Calculated properties

DFT (r2SCAN) run on melt-quenched amorphous InGaZnO4 (quench rate 3 K/ps), Ga atom (bonded to 5 O; 3.41 Å from the defect) at an O vacancy holding two H (charge 0; as two H on metals; the missing O was bonded to 1 In, 1 Ga and 1 Zn; nearest metals Zn at 2.1 Å, In at 2.1 Å, Zn at 2.7 Å, Ga at 3.0 Å and Ga at 3.1 Å) (remark: not checked against measurements; a learned potential made the glass; with the core hole its sign may differ) finished: ΔE_B(Ga 1s, initial state) with respect to the pristine-film Ga average = 0.20 eV, initial-state Ga 1s core-level shift (CLS) from the same atom's binding energy in the pristine structure = 0.12 eV